optB88-vdW//rev-vdW-DF2 gives adsorbed SiH₂N(C(CH₃)(NCH(CH₃)₂))(CH(CH₃)₂) on CoSi(100) (Co/Si termination) (remark: the same calculation in rev-vdW-DF2 missed its lab check) a formation energy (against CH4(g), NH3(g), SiH4(g) and H2(g)) of 3.86 eV.
rev-vdW-DF2 predicts that adsorbed Mo(HF)(NH)F₃ on β-phase Mo₂N(001) with a mixed Mo–N termination (remark: this method missed its lab check) has a formation energy (against Mo(s), HF(g), NH3(g) and H2(g)) of -5.09 eV.
RPBE//rev-vdW-DF2 predicts that CH₃C(C)CCCH₃ on the (101̄1) surface of ruthenium (remark: the same calculation in rev-vdW-DF2 missed its lab check) has a formation energy (against CH4(g) and H2(g)) of 6.06 eV.
r2SCAN predicts that nitrogen substituting for oxygen in amorphous In₂O₃ (EF = EC, relative to ½N₂ and ½O₂, O site with In neighbors at 2.09, 2.14, 2.21 and 2.27 Å in the pristine host) (remark: a learned potential made the glass; not checked against measurements, and a related check on crystals missed; one site in one model) has a formation energy (charge +1) of 5.09 eV and a formation energy (charge -1) of 4.74 eV.
r²SCAN+rVV10//rev-vdW-DF2 gives AlH(CH₃)₂F adsorbed on the Al/Rh termination of RhAl(110) (remark: the same calculation in rev-vdW-DF2 missed its lab check; a pose with a barely broken bond is lower; some starts fell apart, so it may be short-lived) a formation energy (against Al(s), CH4(g), HF(g) and H2(g)) of -2.16 eV.
rev-vdW-DF2 gives NH2 adsorbed on Si-terminated TaSi2(10-12) (remark: this method missed its lab check) a formation energy (against NH3(g) and H2(g)) of -1.23 eV.
r²SCAN+rVV10//rev-vdW-DF2 predicts that hfac adsorbed on Ir(211) (hfac: hexafluoroacetylacetonate) (remark: the same calculation in rev-vdW-DF2 missed its lab check) has a formation energy (against H2O(g), CH4(g), HF(g) and H2(g)) of 8.01 eV.
RPBE//rev-vdW-DF2 gives Mo(CH3NCH2)(N(CH3)2)3 adsorbed on Mo(321) (remark: the same calculation in rev-vdW-DF2 missed its lab check; some starts fell apart, so it may be short-lived) a formation energy (against Mo(s), CH4(g), NH3(g) and H2(g)) of 9.50 eV.
r2SCAN predicts that self-trapped holes (a peroxide at charge +2) in amorphous InGaZnO4 of low density (5.24 g/cm³) (on atoms within a few Å of an O site at the top of the valence band, originally bonded to Ga at 1.81 Å, Zn at 1.93 Å, Zn at 1.95 Å, Fermi level at the conduction band minimum, against the perfect film) (remark: a learned potential made the glass; not checked against measurements, and a related check on crystals missed; one site in one model; the holes would rather be in the valence band) has a formation energy (charge +2) of 3.57 eV.
HSE06 (relaxed in HSE06) predicts that N on O's site in amorphous In-Ga oxide (In:Ga = 2:1) (at an O site originally bonded to Ga at 1.87 Å, Ga at 1.89 Å, In at 2.41 Å, In at 2.47 Å, Fermi level at the conduction band minimum, against ½N2 and ½O2) (remark: a learned potential made the glass; not checked against measurements, and a related check on crystals missed; one site in one model) has a formation energy (charge +1) of 5.79 eV.
r²SCAN+rVV10//rev-vdW-DF2 gives CH3CHCHC adsorbed on Si-terminated HfSi(210) (axes b < c < a) (remark: the same calculation in rev-vdW-DF2 missed its lab check) a formation energy (against CH4(g) and H2(g)) of 3.80 eV.
r2SCAN predicts that N_O in amorphous In-Ga-Zn-O (In:Ga:Zn = 2:1:3) (O site with d(O–Ga) = 1.78 Å and d(O–Zn) = 1.88, 1.97 Å in the defect-free cell, εF at CBM, μ = ½E(N₂) and ½E(O₂)) (remark: a learned potential made the glass; not checked against measurements, and a related check on crystals missed; a single hole may be bound too weakly; one site in one model) has a formation energy (charge 0) of 4.29 eV.